Computed values

Crystal & System & Theory & Remark & Result \\
\hline
4H-CSi & F at an interstitial site complexed with a Si monovacancy, k configuration on the Si sublattice, M(q = -2) = 1 μ_B, M(q = -3) = 0 μ_B & HSE06 + one-dimensional multiphonon theory & such values missed their lab check badly, and real capture can be far faster & direct MPE electron capture cross section at 300 K (initial charge -2) 2e-19 cm²; direct MPE electron capture cross section at 150 K (initial charge -2) 1.8e-20 cm²; direct MPE electron capture cross section at 450 K (initial charge -2) 5.7e-19 cm²; C$_n$ (300 K, direct multiphonon capture, defect charge q = -2 before capture) 3.9e-12 cm³/s; E$_σ$ for electron capture near 300 K, initial charge state q = -2 0.08 eV \\
α-Al$_2$O$_3$ & Sc on the Al site, M$_{tot}$ = 1 μ_B at q = +1, M$_{tot}$ = 0 μ_B at q = 0 & HISS + one-dimensional multiphonon theory with HSE06 coupling & from an extrapolated curve; such values missed their lab check badly, and real capture can be far faster & direct multiphonon-emission cross section for valence-band hole capture at 300 K, q = 0 1.7e-17 cm² \\